Simulation summary

With rev-vdW-DF2, we obtain for Si2H6* → SiH3SiH2* + H* on Mo(110) precovered with 1.7 (CH3)3CN/nm² (simulation cell of 1.75 nm² in the surface plane) (remark: this method missed its lab check on clean surfaces' barriers; an adsorbed state may be short-lived; only a state on top of the layer, and a chemisorbed one may have been missed; it may split as it lands; the saddle is mainly another motion than the bond's breaking) an activation barrier from the adsorbed reactant of 0.04 eV.
Calculations on the reaction CH3C(C)CHC(CH3)CH2O* → CH3C(C)CHC(CH3)CHO* + H* on Ru(0001) with r2SCAN+rVV10//rev-vdW-DF2 (remark: the same calculation in rev-vdW-DF2 missed its lab check) yield an activation barrier from the adsorbed reactant of 0.66 eV.
Calculations on transfer of CO from adsorbed Rh(CO) to the Rh(211) surface, leaving a Rh adatom with RPBE//rev-vdW-DF2 yield an activation barrier from the adsorbed reactant of 0.16 eV.
With rev-vdW-DF2, we obtain for the reaction CH3N(C)CH2CH2N(CH2)CH3* → CH3N(C)CH2CH2N(CH)CH3* + H* on Al/Co-terminated CoAl(110) (remark: this method missed its lab check) an activation barrier from the adsorbed reactant of 0.23 eV.
With rev-vdW-DF2, we obtain for AlH(CH3)2I(a) → AlH(CH3)I(a) + CH3(a), θ-CuAl2(001), Al termination (remark: this method missed its lab check) an activation barrier from the adsorbed reactant of 0.61 eV.
Calculations on the reaction Ir(cod)(Cp)* → Ir(Cp)* + cod* on Ir(111) (cod: 1,5-cyclooctadiene) with RPBE//rev-vdW-DF2 (remark: DFT didn't follow the whole path; the reactant is unbound in this method, so this means little) yield an activation barrier from the adsorbed reactant of 2.17 eV.
With r2SCAN+rVV10//rev-vdW-DF2, we obtain for the reaction CHNH2* → CNH2* + H* on Al-terminated RuAl(100) (remark: the same calculation in rev-vdW-DF2 missed its lab check) an activation barrier from the adsorbed reactant of 1.16 eV.
Calculations on the surface reaction Ta(NH3)I2* → TaI2* + NH3* on the N termination of ε-phase TaN(10-11) with optB88-vdW//rev-vdW-DF2 (remark: the same calculation in rev-vdW-DF2 missed its lab check) yield an activation barrier from the adsorbed reactant of 1.17 eV.